| crystal | space group | system | method | remark | result |
|---|---|---|---|---|---|
| trigonal VTiSiC<sub>3</sub> | P3m1 | - | r2SCAN | - | lattice constant a 3.162 Å; cell parameter along the c axis 8.027 Å; density 3.893 g cm⁻³; average nearest-neighbour interatomic distance 1.924 Å; shortest Ti–neighbor distance in the first coordination shell 2.003 Å; d<sub>max</sub> from Ti to its first coordination shell 2.111 Å |
| monoclinic La<sub>5</sub>Nb<sub>2</sub>O<sub>12</sub> | C2/m | - | PBEsol | - | compression modulus 143 GPa |
| ZrNiCuIn | F-43m | - | HSE06 | - | C<sub>44</sub> 81.41 GPa; isotropic Poisson ratio (VRH) 0.307; polycrystalline longitudinal elastic wave velocity v<sub>l</sub> 5.039 km s⁻¹; S-wave velocity of the polycrystalline material 2.659 km s⁻¹; Debye temperature Θ<sub>D</sub> from the average sound velocity 352.3 K |
| cubic K<sub>2</sub>YO<sub>6</sub>Br | Fm-3m | on the lattice of K2YO6I | r2SCAN | without LO-TO splitting | top zone-centre optical mode 663 cm^-1 |
| tetragonal ZnTl<sub>2</sub>SnSb<sub>4</sub> | I-42m | - | HSE06 | - | calculated electronic band gap 0.00 eV |
| orthorhombic Rb<sub>3</sub>K<sub>3</sub>Hg<sub>3</sub>Te<sub>2</sub>Se | Imm2 | at 1 GPa | M08-HX | - | calculated smallest valence-to-conduction band gap at the same k-point 4.466 eV |
| tetragonal NiSi | P4/nmm | - | LDA | - | density of states N(E) averaged over approximately E<sub>F</sub> ± 0.2 eV 0.281 states/eV per atom; avg. Fermi velocity v<sub>F</sub> 5.947 10⁵ m/s |
| rhombohedral PbSc<sub>2</sub>RuO<sub>6</sub> | R3 | +1% biaxial strain in the (0001) plane | r2SCAN | - | lattice constant a 5.534 Å; cell parameter along the c axis 14.47 Å; density 6.415 g cm⁻³; average nearest-neighbour interatomic distance 2.068 Å; shortest Pb–neighbor distance in the first coordination shell 2.378 Å; d<sub>max</sub> from Pb to its first coordination shell 2.378 Å |